Simulation summary

When substitutional Si at the C site near the interface between SiO₂ and the polar faces of 4H-SiC (3.0 Å into the 4H-SiC from interface 2, the C face, (000-1), of 4H-SiC against SiO2, at a site bonded to 4 Si) is calculated with HISS (remark: one site in one model; the same calculation in HSE06 missed its lab check), the transition level above valence band of 4H-SiC (+1/0) is 0.45 eV and the transition level above valence band of 4H-SiC (0/-2) is 3.67 eV.